Simulation summary

At the TASK level, N (elemental nitrogen) (Immm) (P = 3 GPa) shows a me* of 1.57 m0. According to GGA-PBEsol, In3Ga2P4As (I-4m2) has a me* of 0.05 m0. At the GGA-PBEsol level, K2O8IBr (I-4m2) shows a me* of 0.72 m0. At the GGA-PBEsol level, Ga2Se3S2 (Cm) (remark: doubtful) shows a me* of 0.24 m0.